First-principles data

1. ordered Ba₀.₅Sr₀.₅Zn [P4/mmm]: r²SCAN formation energy per atom -0.16 eV atom⁻¹
2. GeGaSbSe [P3m1]: SevenNet-0+D3(BJ) (machine-learned potential) formation energy per atom -0.25 eV atom⁻¹
3. ordered In₀.₁₂₅Ga₀.₅Al₀.₃₇₅P [R3m]: r²SCAN formation energy per atom -0.57 eV atom⁻¹
4. Sc2InAlGaN5 [Cm]: PET-MAD-S 1.6 (machine-learned potential) formation energy per atom -1.14 eV atom⁻¹
5. TaAlSn [Imma]: r²SCAN+SOC formation energy per atom 0.06 eV atom⁻¹
6. Sc₂PtO₂ [I4/mmm]: MS2 (remark: doubtful: it includes the strain energy of another functional's geometry) formation energy per atom -2.55 eV atom⁻¹
7. Ti2GeN [P63/mmc]: rev-vdW-DF2 formation energy per atom -1.33 eV atom⁻¹
8. Ba₂CdBi₂ [Cmc2₁]: DFT-LDA formation energy per atom -0.85 eV atom⁻¹
9. In3AlP3Sb [R3m]: SCAN (remark: doubtful: it includes the strain energy of another functional's geometry) formation energy per atom -0.28 eV atom⁻¹
10. lanthanum vanadate (LaVO₄) [I4₁/a], C2/c symmetry prior to optimization: vdW-DF2 formation energy per atom -3.43 eV atom⁻¹
11. MgSrCu2 [P63/mmc]: HSE (remark: doubtful: it includes the strain energy of another functional's geometry) formation energy per atom -0.07 eV atom⁻¹
12. Rh₂Cd₃In [Fmmm]: HSE formation energy per atom -0.36 eV atom⁻¹
13. TaHfMo₂P₄ [Pmm2]: DFT-LDA formation energy per atom -0.95 eV atom⁻¹
14. Sr2PtAu [P4/mmm]: HSE formation energy per atom -0.73 eV atom⁻¹
15. Ca₂AuP [R3m]: PET-OMAD-S (machine-learned potential) formation energy per atom -0.85 eV atom⁻¹
16. calcium pyrophosphate (Ca₂P₂O₇) [C2/m]: r²SCAN formation energy per atom -2.98 eV atom⁻¹ [lab value: Ca2P2O7 (SOL-A): formation enthalpy = -797.5 kcal/mol (298 K)]
17. GaBiS₄ [Cmmm]: r²SCAN formation energy per atom -0.08 eV atom⁻¹
18. KFeO₆Cl [P312]: r²SCAN formation energy per atom -0.51 eV atom⁻¹
19. ordered GaBr₀.₂₅Cl₀.₇₅ [Cm]: r²SCAN+D3(BJ) (remark: doubtful: it relaxed to a cell whose proportions differ from the given one's by over 8%) formation energy per atom -0.87 eV atom⁻¹
20. Ta₂HfAsP₂ [Amm2]: r²SCAN+SOC formation energy per atom -0.94 eV atom⁻¹
21. Ga₃SbNAs₃ [Amm2]: GGA-PBEsol formation energy per atom 0.06 eV atom⁻¹
22. K₂CaPbO₄ [P2/m]: r²SCAN+rVV10 formation energy per atom -1.93 eV atom⁻¹
23. Al3As2Sb [P63mc]: PET-OMat-S (machine-learned potential) formation energy per atom -0.33 eV atom⁻¹
24. ordered InI₀.₅Cl₀.₅Br₂ [P1]: MACE-MPA-0+D3(BJ) (machine-learned potential) formation energy per atom -1.13 eV atom⁻¹
25. ordered Sr₂Sb₀.₅As₀.₅ [P4/mmm]: DFT-LDA formation energy per atom -0.90 eV atom⁻¹
26. Zr₃Ta₆BC₂ [C2/m]: r²SCAN formation energy per atom -0.42 eV atom⁻¹
27. Rb₂SnBrCl₃I₂ [Fmm2]: GGA-PBEsol formation energy per atom -1.35 eV atom⁻¹
28. ordered In₀.₅Ga₀.₅S₀.₅Se₀.₅ [P6₃mc]: HSE06+D3(BJ) formation energy per atom -0.65 eV atom⁻¹
29. ZnPSe₃ [R-3]: r²SCAN+D3(BJ) formation energy per atom -0.38 eV atom⁻¹
30. NaZnSeH [R-3m]: GGA-PBEsol formation energy per atom -0.57 eV atom⁻¹
31. Mg5Cu3 [Cmmm]: rev-vdW-DF2 (remark: doubtful: it includes the strain energy of another functional's geometry) formation energy per atom -0.04 eV atom⁻¹
32. As₂SSe₂ [R-3m]: r²SCAN (remark: doubtful: it includes the strain energy of another functional's geometry) formation energy per atom -0.09 eV atom⁻¹